First-principles data

Q: What does hybrid DFT (HSE06) give for the C–Sc complex (C_O–Sc_Hf) in m-hafnium(IV) oxide (charge 0, spin 1/2, on the O site with 3 Hf at a mean 2.08 Å, about C1 symmetry, nucleus: C with 1 O at 1.39 Å, 2 Hf at 2.25 to 2.49 Å and 1 Sc at 2.29 Å, part of the defect and with the most spin)?
A: The isotropic ¹³C hyperfine coupling a is 63.6 MHz, the axial ¹³C hyperfine coupling b (A∥ = a + 2b) is 59.9 MHz, the net spin on the atom (in its Voronoi cell) is 0.645 electrons, the net s spin on the atom (in its PAW sphere) is 0.020 electrons and the net p spin on the atom (in its PAW sphere) is 0.328 electrons.

Q: What does RPBE//r2SCAN+rVV10 give for the reaction Mg(OCH3)* + F* + CH3OH(g) → Mg(OCH3)2* + HF(g) at a top Mg atom (originally bonded to 5 F) on (110) MgF2 (surface area of 1.58 nm² per cell) (remark: not checked against measurements; a state may be metastable)?
A: The reaction energy of the ligand's uptake is 1.04 eV.

Task: estimate the ωB97M-V/C-PCM//B3LYP-D4 result for the aqueous cleavage of the Al-O bond of Al(OH)2(H2O)-OSi(OH)3 (a cluster model of a silicate of Al) by NH3 (3 further explicit waters, etchant at 1 mol/L, a path on which the metal first binds the new group) (remark: this method missed its lab check; includes the metal's uptake of water; the metal may hold too few waters; forms with a further bridge, which can be much lower, were left out).
Answer: Gibbs energy of the first intermediate relative to the separated reactants (with the bond whole and a new group other than water on the metal, 25 °C) -25.8 kJ/mol

Task: estimate the DFT (LDA) result for calcium-doped Hf0.5Zr0.5O2, antipolar orthorhombic phase (Pbca), 6.25% of cation sites doped, 3.12% of oxygen sites vacant as compensation (film constrained in plane to the (001) net of the polar phase, biaxially strained by +2%, own lowest-energy orientation, alloy modeled by one Hf15Zr15Ca2O62 SQS) (remark: not checked against measurements).
Answer: energy relative to the polar Pca21 film -34.2 meV per formula unit